Q: What does r2SCAN+rVV10 give for the etch step (*O)SiF3 + HF(g) + MeOH(g) → *OH + CH3OH(g) + SiF4(g) (HF breaking the last Si-O back bond, with MeOH as the proton's relay; once the site has reacted with 2 HF) on low-cristobalite SiO<sub>2</sub>(101) carrying 4.9 single silanol (≡Si–OH) sites per nm² (computational cell spanning 1.63 nm² in the surface plane)?
A: The ZPVE correction to ΔE<sub>coads</sub> of the two molecules in the pre-reaction state is 0.16 eV and the ΔE<sub>ZPE</sub> (separated reactants → separated products) is 0.07 eV.

Task: estimate the r2SCAN on r2SCAN+rVV10 geometries result for an S atom (bonded to O and 2 Cl) of intact adsorbed SOCl2 on amorphous HfO<sub>2</sub> surface at a coverage of 6.7 OH per nm² (adsorbed at an areal density of 0.84/nm²) (remark: one small patch, and a learned potential made the glass; at best metastable, as a reacted form is lower).
Answer: ground-state partial charge on S from Bader analysis 1.74 e